First-principles data

r2SCAN predicts that the (11-23) surface of ScTi2Tc4 (space group R-3m) has a work function of 3.8 eV.
r2SCAN predicts that a (112)-oriented Ir3RhSi2 surface (space group P-4m2, no. 115) has a work function of 5.0 eV.
r2SCAN predicts that a (131)-oriented Ti2HfN3 surface (space group C2/m, no. 12) has a work function of 2.5 eV.
r²SCAN+rVV10 gives a (001)-oriented Hf2CsTe3Se surface (space group P21/m, no. 11) a work function of 0.8 eV.
r2SCAN predicts that the (10-10) surface of Pt8Sn (space group P-31m) has a work function of 5.2 eV.
r2SCAN predicts that a (010)-oriented FeZrSi2 surface (space group Pbam, no. 55) has a work function of 3.5 eV.
r2SCAN predicts that the (0001) surface of V4Cd2C3 (space group R-3m) has a work function of 4.4 eV.
r2SCAN predicts that the (111) surface of WIrPt2 (space group I-4m2) has a work function of 5.0 eV.
r²SCAN+rVV10 predicts that a (0001)-oriented Cu2CaBa2Si2 surface (space group R-3m, no. 166) has a work function of 2.9 eV.
r²SCAN+rVV10 predicts that the (11-1) surface of SrNb2Se4 (space group P21/m) has a work function of 4.0 eV.
r²SCAN+rVV10 gives a (110)-oriented MnGeSb2 surface (space group I-42d, no. 122) a work function of 4.8 eV.
r2SCAN gives the (102) surface of BaAu3Ga4 (space group P4/mmm) a work function of 3.6 eV.
r2SCAN predicts that the (023) surface of Hf4GaC2 (space group Cmcm) has a work function of 3.6 eV.
r²SCAN+rVV10 gives the (0001) surface of SrSc3Mg2 (space group P-6m2) a work function of 2.7 eV.
r2SCAN predicts that a (001)-oriented NbScN surface (space group P4/nmm, no. 129) has a work function of 2.6 eV.
r2SCAN gives a (411)-oriented tetragonal Nb5Ge3 surface a work function of 4.0 eV.